When Na2TeO3 (P21/c) is measured, the formation enthalpy is -1003 kJ/mol. According to r2SCAN, Na2TeO3 [P21] has an E_form of -1.61 eV/atom.